HSE06 hybrid DFT predicts that the C(N)–V(B) pair in zinc-blende BN (charge -1, spin 1/2, about Cs symmetry, nucleus: B with 4 N at 1.52 to 1.59 Å, 1.52 Å from the atom with the most spin, mean of 2 alike, the higher in isotropic coupling's size of 2 such) (remark: in a test radical the isotropic part was over 25% off the all-electron value) has a smallest-magnitude ¹¹B A-tensor principal component of -9.04 MHz, a middle ¹¹B hyperfine tensor eigenvalue (ordered by magnitude) of -14.3 MHz, a ¹¹B principal hyperfine component Azz (largest in magnitude) of -15.5 MHz and a core contribution to A_iso(¹¹B) of 1.40 MHz. HSE06 hybrid DFT gives the B(Si)–P(Si) pair in sinoite (Si₂N₂O) (charge -1, spin 1/2, about C1 symmetry, nucleus: B with 1 O at 1.47 Å and 3 N at 1.57 to 1.59 Å, part of the defect, 3.03 Å from the atom with the most spin) (remark: this charge is never the stable one; in a test radical the isotropic part was over 25% off the all-electron value) a smallest-magnitude ¹¹B A-tensor principal component of 63.6 MHz, a middle ¹¹B hyperfine tensor eigenvalue (ordered by magnitude) of 63.8 MHz, a ¹¹B principal hyperfine component Azz (largest in magnitude) of 82.0 MHz and a core contribution to A_iso(¹¹B) of -5.45 MHz.